Simulation summary

surface of amorphous InGaZnO4, initially clean, with HF adsorbed at an areal density of 6.0 nm⁻², surface unit cell of 1.16 nm² by r²SCAN+rVV10 (remark: a rebuilt layer, which a real surface needn't reach; from a provisional projection; one patch of a glass that a learned potential made) → initial-state average ICOHP of the back bonds to O left unbroken, for surface Zn that gains 1 added F neighbors -1.81 eV, ICOHP_avg,after of retained Zn–O back bonds for surface Zn coordinated by 1 added F -1.59 eV
initially bare amorphous HfO2 surface after substitution of 2 Br for each of 5.0 O atoms per nm², surface unit cell of 1.20 nm² by r²SCAN+rVV10 (remark: a rebuilt layer, which a real surface needn't reach; from a provisional projection; one patch of a glass that a learned potential made) → initial-state average ICOHP of the back bonds to O left unbroken, for surface Hf that gains 1 added Br neighbors -4.39 eV, ICOHP_avg,after of retained Hf–O back bonds for surface Hf coordinated by 1 added Br -4.70 eV
initially bare wurtzite ZnO(10-10), after replacing 6.0 O per nm² by 2 Br each, 1.34 nm² cell by r²SCAN+rVV10 (remark: from a provisional projection) → initial-state average ICOHP of the back bonds to O left unbroken, for surface Zn that gains 1 added Br neighbors -2.14 eV, ICOHP_avg,after of retained Zn–O back bonds for surface Zn coordinated by 1 added Br -2.04 eV
F-containing amorphous SiO2 (restructured, HF uptake of 0.7 molecules nm⁻²), surface unit cell of 1.45 nm² by r²SCAN+rVV10 (remark: a rebuilt layer, which a real surface needn't reach; from a provisional projection; one patch of a glass that a learned potential made) → initial-state average ICOHP of the back bonds to O left unbroken, for surface Si that gains 1 added F neighbors -8.90 eV, ICOHP_avg,after of retained Si–O back bonds for surface Si coordinated by 1 added F -9.20 eV
a rearranged form of amorphous Al2O3 with OH, after adsorbing 1.8 HF per nm², 1.11 nm² cell by r²SCAN+rVV10 (remark: a rebuilt layer, which a real surface needn't reach; from a provisional projection; one patch of a glass that a learned potential made) → initial-state average ICOHP of the back bonds to O left unbroken, for surface Al that gains 2 added F neighbors -5.53 eV, ICOHP_avg,after of retained Al–O back bonds for surface Al coordinated by 2 added F -5.65 eV
(111)-oriented bixbyite-phase In2O3 with HCl adsorbed on its previously bare surface at an areal density of 5.1 nm⁻², surface unit cell of 1.78 nm² by r²SCAN+rVV10 (remark: a rebuilt layer, which a real surface needn't reach; from a provisional projection) → initial-state average ICOHP of the back bonds to O left unbroken, for surface In that gains 1 added Cl neighbors -3.71 eV, ICOHP_avg,after of retained In–O back bonds for surface In coordinated by 1 added Cl -3.44 eV
anatase TiO2(101), initially without adsorbates, modified by swapping 7.8 O per square nanometre for 2 Cl apiece, surface unit cell of 1.16 nm² by r²SCAN+rVV10 (remark: a rebuilt layer, which a real surface needn't reach; from a provisional projection) → initial-state average ICOHP of the back bonds to O left unbroken, for surface Ti that gains 1 added Cl neighbors -4.11 eV, ICOHP_avg,after of retained Ti–O back bonds for surface Ti coordinated by 1 added Cl -4.47 eV
hydroxylated (0001) face of hexagonal-phase La2O3 in a rearranged configuration with OH, after exchanging 10.0 OH per square nanometer for chlorine, surface unit cell of 1.20 nm² by r²SCAN+rVV10 (remark: a rebuilt layer, which a real surface needn't reach; from a provisional projection) → initial-state average ICOHP of the back bonds to O left unbroken, for surface La that gains 3 added Cl neighbors -3.06 eV, ICOHP_avg,after of retained La–O back bonds for surface La coordinated by 3 added Cl -4.70 eV